Computed values

r²SCAN gives an In atom (neighbours O at 2.05, 2.06, 2.10 and 2.11 Å; H at 2.43 Å; nearest metal Zn at 3.18 Å; 2.43 Å from the defect) at interstitial H (charge 0; as H on metal; nearest metals Zn at 1.7 Å, In at 2.4 Å, Zn at 2.7 Å, Zn at 3.0 Å and Zn at 3.8 Å) in a-InGaZnO4 (low density, 5.53 g/cc) (remark: a learned potential made the glass; the structure isn't a minimum in HSE06; this method's Ga and In couplings were 30 to 70% too small in two measured radicals; the isotropic part lacks core polarization; this form is never the stable one in HSE06) an a_iso(¹¹⁵In) of -117 MHz, a principal ¹¹⁵In hyperfine coupling constant of least magnitude of -114 MHz, an intermediate-magnitude principal value of the ¹¹⁵In hyperfine tensor of -117 MHz and a strongest principal hyperfine coupling to the indium-115 nucleus of -121 MHz.